Li3(NH2)2Br (Immm) | r2SCAN | ΔE_f -0.76 eV atom⁻¹